ZrZn6O8 in Fm-3m, No. 225
functional: r²SCAN
volume per atom: 10.7 A^3/atom

PbCdF6 in R-3, No. 148, +1.5% (0001) biaxial strain
functional: r²SCAN
lowest optical phonon frequency at Γ (imaginary shown as negative): 95.39 cm-1

ordered Sr0.5Ca0.5PdO3 in Amm2, No. 38
functional: SevenNet-l3i5+D3(BJ) (machine-learned potential)
formation energy from the elements: -1.49 eV/atom

Mn2CoIn in F-43m
functional: HSE06
remark: not the ground state; without LO-TO splitting
ω_max(Γ): 214 cm-1